DFT results

Formula & Space group & Case & Method & Remark & Result \\
\hline
monoclinic HfO$_{2}$ & P2$_{1}$/c & Al-for-Hf substitution complexed with a H interstitial defect ($\mathrm{Al_{Hf}}$–$\mathrm{H_{i}}$), spin magnetic moments of 1 and 0 μB in charge states -1 and -2, respectively, metastable in charge state -1 & HISS & one charge is never the lowest (negative U); it has rearranged away from the named sites & mass-weighted displacement ΔQ between charge states -1 and -2 3.75 amu^½ Å; peak atomic displacement for the -1/-2 charge-state pair 0.75 Å \\
Sn adatom on freestanding N-doped divacancy graphene with 4 N atoms substituted at the vacancy edge & - & at the first-order saddle point of the penetration path & r²SCAN+rVV10 & - & perpendicular distance from the mid-plane of the sheet 0.00 Å; Q$_{B}$(Sn) 2.02 e; Hirshfeld magnetic moment of Sn 0.00 Bohr magnetons; M$_{tot}$ 0 Bohr magnetons; d$_{min}$(Sn–N) 1.99 Å; E$_{def}$(sheet) 1.58 eV \\
Ta & Im-3m & F trapped at a vacancy, vacancies in equilibrium, under 1 bar of F2, if no compound forms & r²SCAN+rVV10 on rescaled r²SCAN geometries & not checked against measurements; beyond the dilute limit, so only a formal value & common logarithm of the equilibrium F-to-host atom ratio in solid solution at 100 °C 5.5; common logarithm of the equilibrium F-to-host atom ratio in solid solution at 400 °C 1.7; common logarithm of the equilibrium F-to-host atom ratio in solid solution at 800 °C -0.1 \\
β-Si$_{3}$N$_{4}$ & - & Cr-for-Si substitution ($\mathrm{Cr_{Si}}$), charge -1, spin 3/2, about Cs symmetry, nucleus: Si with 4 N at 1.68 to 1.76 Å, 3.0 Å from the atom with the most spin, mean of 2 alike & DD-PBE0 on HSE06 geometries & - & Voronoi spin population of the atom 0.007 electrons \\
the aqueous cleavage of the Si-N bond of Si(OH)3-N(CH3)2 (a cluster model of SiCN) by HF & - & 3 further explicit waters, etchant at 1 mol/L, associative path & ωB97M-V/C-PCM//B3LYP-D4 & this method missed its lab check & Gibbs free energy of the reactant complex relative to the separated reactants at 25 °C -14.7 kJ/mol; first transition-state free energy referenced to the reactants at infinite separation (silicon–fluorine bond formation, 25 °C) -6.2 kJ/mol; free energy of the adduct intermediate relative to the isolated reactants at 25 °C -54.8 kJ/mol; Gibbs free energy of TS2 (Si–N bond cleavage with H transfer) relative to the separated reactants at 25 °C -37.2 kJ/mol; relative free energy of the product complex (PC) at 25 °C, with the sum of the isolated reactants set to zero -73.0 kJ/mol \\
gas-phase dissociation Ti(CH2SiMe3)Cl3⁺ → TiCl3 + CH2SiMe3⁺ (rearranged) & - & - & ωB97M-V//ωB97X-D3(BJ) & not checked against measurements; the ion is at best metastable & ΔE$_{diss}$(0 K) -0.60 eV \\
In–W pair (neutral atoms, isolated) & - & lowest state identified, atoms colliding head-on, vs. initial relative kinetic energy & scalar-relativistic ωB97M-V & not checked against measurements & apsis of the collision at 300 eV 0.979 Å; apsis of the collision at 1000 eV 0.738 Å; apsis of the collision at 3000 eV 0.543 Å \\
Si(001)-(2×1):H surface & - & band of the bend of H bonded to two Si (the lower in wavenumber of 2 such; one mode per cell) at the reacting site after the step H* + H* → H2(g) (with both atoms from the first of two neighbouring top atoms that aren't dimerised (SiH-H and SiH-H); each site atom also has an outer H), in-plane cell area of 2.4 nm² & r²SCAN+rVV10 & not checked against measurements; this method's intensities are noisy on Si and Ge, and weak ones by twofold or more; the product may have lower forms & I$_{IR}$ per cell (E ⊥ surface) 0.1 km/mol \\
CFCl + H⁺ + 2e⁻ channel in the electron ionization of gas-phase CHFCl & - & - & ωB97M-V//ωB97X-D3(BJ) & not checked against measurements & thermochemical threshold at 0 K 16.61 eV \\
a-InGaZnO$_{4}$ (cooling rate 3 K/ps) & - & O atom (neighbours Zn at 1.99 Å (which has 4 O), Zn at 2.00 Å (4 O), Ga at 2.06 Å (5 O), In at 2.25 Å (5 O); 2.3 Å from the defect) at an O vacancy (charge +2; the missing O was bonded to 1 In, 1 Ga and 2 Zn; nearest metals Zn at 1.8 Å, Zn at 1.8 Å, Ga at 2.7 Å, In at 3.0 Å and Zn at 3.0 Å), spectral broadening 1 eV, measured ZnO peak used as the energy calibration standard & r²SCAN with half a core hole & such values missed their lab check; a learned potential made the glass; includes a lasting rearrangement of the glass & E$_{onset}$ (O K-edge, σ = 0.25 Mb) 531.61 eV; absorption-weighted mean photon energy ⟨E⟩ at the O K edge from 528 to 548 eV 538.59 eV; energy of the 1st of 4 peaks in the oxygen K-edge X-ray absorption spectrum 533.9 eV; position of the 2nd of 4 oxygen K-edge absorption peaks 536.5 eV; photon energy at the 3rd of 4 O K-edge absorption maxima 540.3 eV; E$_{peak}$ (O K-edge XAS, peak 4 of 4) 547.3 eV \\
I abstraction from SiI$_{3}$OCH(CH$_{2}$N(CH$_{3}$)$_{2}$)(CH$_{3}$)* by the Si-terminated NiSi$_{2}$(111) surface to give SiI$_{2}$OCH(CH$_{2}$N(CH$_{3}$)$_{2}$)(CH$_{3}$)* and I* & - & - & optB88-vdW//rev-vdW-DF2 & the same calculation in rev-vdW-DF2 missed its lab check & activation barrier relative to the adsorbed reactant 0.21 eV; transition-state energy relative to the gas-phase reactant -1.32 eV \\
elementary step PH$_{3}$* → PH$_{2}$* + H* on the Si-terminated (011) surface of IrSi (axes b < a < c) & - & - & r²SCAN+rVV10//rev-vdW-DF2 & not checked against measurements & reaction energy relative to isolated adsorbed species, without coadsorbate interactions -0.74 eV \\
amorphous In-Zn oxide (In:Zn = 1:3) & - & Zn atom (bonded to 4 O; 3.63 Å from the defect) at interstitial H (charge -1; as a hydroxyl; nearest metals Zn at 2.2 Å, Zn at 2.4 Å, Zn at 2.4 Å, Zn at 2.4 Å and Zn at 2.4 Å) & HSE06 on r²SCAN geometries & such values missed their lab check; a learned potential made the glass; it may ionize in a larger cell; metals trap two of the electrons, and in HSE06 such forms are almost never as stable as charge +1 & zinc-67 quadrupolar coupling C_Q 16.6 MHz \\
bare rutile SnO2(110) & - & ordered monolayer of the thiol C18H38S (R-SH → RS* + H*, R = octadecyl, H* on a surface anion), 3.11 molecules per nm², 2 per cell & rev-vdW-DF2 & this kind of calculation missed its lab check; sensitive to the slab's thickness; such tilts were far too large & mean tilt angle θ of the tails relative to the surface normal 59 ° \\
isolated Ir adatom on Ir(111) with 0.25 ML of Ta substituted into the surface layer & - & - & transition-state theory on RPBE with r²SCAN+rVV10's prefactor & not checked against measurements; the added element's arrangement is assumed & single-path hopping rate in the most favourable direction at 25 °C 47 s⁻¹; single-path hopping rate in the most favourable direction at 100 °C 6800 s⁻¹; single-path hopping rate in the most favourable direction at 250 °C 2e+06 s⁻¹; single-path hopping rate in the most favourable direction at 400 °C 4.6e+07 s⁻¹ \\
Ba–Tl pair (neutral atoms, isolated) & - & pair energy minus the sum of the isolated-atom energies, lowest state found & scalar-relativistic MP2 & not checked against measurements; lacks spin-orbit coupling, which matters here & V(r = 1.2 Å) 163.7 eV; V(r = 1.3 Å) 110.5 eV; V(r = 1.4 Å) 75.94 eV; V(r = 1.5 Å) 52.88 eV; V(r = 1.6 Å) 37.18 eV; V(r = 1.8 Å) 18.73 eV \\
*OCH(O)NCHO → *OCHNCHO + *O over Cu(111) & - & - & r²SCAN+rVV10//rev-vdW-DF2 & not checked against measurements & reaction energy relative to isolated adsorbed species, without coadsorbate interactions -0.49 eV \\
V_S–O_S vacancy–substitution complex, coplanar, in isolated monolayer 2H-MoS$_{2}$ & - & - & r²SCAN+rVV10 & such values missed their lab check & donor level (0/+1) above E$_{v}$ -0.19 eV; donor level (0/+1) below E$_{c}$ 1.96 eV; Fermi-level position of the +1/0 charge-state transition, with the vacuum level as zero -6.35 eV; acceptor level (−1/0) above E$_{v}$ 1.56 eV; acceptor level (−1/0) below E$_{c}$ 0.21 eV; Fermi-level position of the 0/-1 charge-state transition, with the vacuum level as zero -4.60 eV \\
wurtzite BeO & - & Ni interstitial defect ($\mathrm{Ni_{i}}$) & G₀W₀@r²SCAN + r²SCAN relaxation energies & a lower state may be missing; less sure for a partly filled d or f shell; the host's gap may be too narrow; not converged with the cell's size; not checked against measurements & donor level (0/+1) above E$_{v}$ 6.03 eV \\
argutite (GeO$_{2}$) & - & Sb-for-Ge substitution ($\mathrm{Sb_{Ge}}$), charge +1, atom: Ge with 6 O at 1.85 to 1.91 Å, 2.9 Å from the defect & HSE06 ΔSCF on r²SCAN geometries & such values missed their lab check & Ge 2p core-electron binding energy shift (ΔCEBE) relative to the pristine lattice 0.41 eV \\
hcp Ru (11$\bar{2}$2)[1$\bar{1}$00] symmetric tilt grain boundary containing Mn & - & one solute per 0.95 nm² of boundary area & DFT-PBEsol & the same calculation in r2SCAN missed its lab check & E$_{seg}$ at the most favorable segregation site, relative to a substitutional site in bulk Ru (negative if bound) 0.02 eV \\
La,Ta-codoped polar orthorhombic ZrO$_{2}$ (Pca2₁) with 6.25% La and 6.25% Ta on the cation sites & - & unstressed, one Zr$_{28}$La$_{2}$Ta$_{2}$O$_{64}$ SQS, uniform polarization inversion, SA-type oxygen displacement across the cation planes, Pbcm structure on the path & DFT (LDA) & the same calculation in r2SCAN+rVV10 missed its lab check; real films switch at far lower fields & theoretical intrinsic coercivity from the steepest slope of the polarization-reversal path, forward 14.5 MV/cm; ideal coercive field from the steepest point of the switching energy profile, backward 14.6 MV/cm \\
LaMg4Cu & P-62m & r2SCAN structure & PBEsol + Boltzmann transport with a constant relaxation time & the same calculation in r2SCAN missed its lab check on Hall coefficients for a constant mean free path; so anisotropic that a polycrystal's value can lie far from the mean & low-field ordinary Hall constant at 295 K for a field applied along the a direction (positive if hole-like) 2.20 ×10⁻¹⁰ m³/C; normal Hall coefficient at 295 K in a weak magnetic field parallel to c (negative for n-type conduction) 12.0 ×10⁻¹⁰ m³/C; orientationally averaged weak-field ordinary Hall coefficient at 295 K 5.46 ×10⁻¹⁰ m³/C \\
dissociation of cyclic CH(SiH$_{2}$)CHCHCHCH* into (Cp)* + SiH$_{2}$* on Ni/Si-terminated NiSi(111) & - & - & rev-vdW-DF2 & this method missed its lab check; further bonds break past the saddle & activation barrier relative to the adsorbed reactant 0.39 eV \\